Computed values

crystal & case & theory & remark & C 1s BE (vs. E_vac of the adsorbate-free surface, one-point calibration to experiment) [eV] \\
\hline
amorphous SiO2 with 4.1 Si-CH3 per nm² & surface C atom (bonded to 3 H, and to F of the adsorbate; 1.4 Å below the adsorbate-free surface's top heavy atom) beside reacted XeF2 (split into Xe (with no bond to the surface), CH3F (with CH3 from the slab, with no bond to the surface) and F (on Si)), coverage 0.69 per nm² & PBEsol ΔSCF on r²SCAN+rVV10 geometries & its lab check passed, but had no case like this; one small patch, and a learned potential made the glass; other products may be lower & 291.76 \\